{"formula": "N₂NbZr", "sg": "#186", "xc": "DFT-r2SCAN", "D(E) averaged from about 0.4 eV below to about 0.4 eV above E_F [states/eV per atom]": 0.365}
{"formula": "AuBi₂Zr₆", "sg": "#157", "case": "neutral antisite Au on the Zr sublattice (Au_{Zr}) (11-fold site), 27-atom cell", "xc": "r2SCAN+SOC", "D(E) averaged from about 0.4 eV below to about 0.4 eV above E_F [states/eV per atom]": 0.734}
{"formula": "BiNiSe", "sg": "#198", "xc": "DFT (LDA)", "D(E) averaged from about 0.4 eV below to about 0.4 eV above E_F [states/eV per atom]": 0.505}
{"formula": "NaO₉Sr₂Ta₃", "sg": "#164", "xc": "DFT-HSE06", "D(E) averaged from about 0.4 eV below to about 0.4 eV above E_F [states/eV per atom]": 0.168}
{"formula": "GeTi₂", "sg": "#140", "xc": "DFT-r2SCAN", "D(E) averaged from about 0.4 eV below to about 0.4 eV above E_F [states/eV per atom]": 0.591}
{"formula": "AuCo₄Zr", "sg": "#216", "case": "Al substitutional on Co (Al_{Co}), 1 in 16", "xc": "DFT-PBEsol", "D(E) averaged from about 0.4 eV below to about 0.4 eV above E_F [states/eV per atom]": 1.199, "spin polarisation in the vicinity of the Fermi level [%]": -57.92, "max. atomic spin moment m_s [μB]": 1.282}
{"formula": "Bi₂PtSe", "sg": "#166", "case": "Cl substitutional on Se (Cl_{Se}), 1 in 7", "xc": "r2SCAN+SOC", "D(E) averaged from about 0.4 eV below to about 0.4 eV above E_F [states/eV per atom]": 0.506}
{"formula": "Cu₃La₂Pd", "sg": "#69", "case": "neutral Pd vacancy (V_{Pd}), 36-atom cell", "xc": "DFT-HSE06", "D(E) averaged from about 0.4 eV below to about 0.4 eV above E_F [states/eV per atom]": 0.520}